Computed values

The reaction O-H* + Hf(NMe2)4 → O-Hf(NMe2)3* + HNMe2 (Hf(NMe2)4 = tetrakis(dimethylamido)hafnium) at a full inhibitor layer of octylphosphonic acid (bound by OctPO3H2 + OH* → PC8H17O3* + H* + H2O; 5.0 per nm²) on amorphous HfO<sub>2</sub> surface bearing 6.7 OH groups per nm² (in-plane cell area 1.19 nm²) was studied in r²SCAN+rVV10 (remark: not checked against measurements; from a constrained structure, not a true saddle; one patch of a glass that a learned potential made; the reference layer relaxed to a lower form), where its energy of the transition state with respect to the separated reactants equals 14.89 eV, its surface reaction barrier starting from the adsorbed state equals 15.49 eV and its transition-state energy difference between the inhibited and uninhibited surfaces (inhibited − uninhibited, each at its best site) equals 16.94 eV.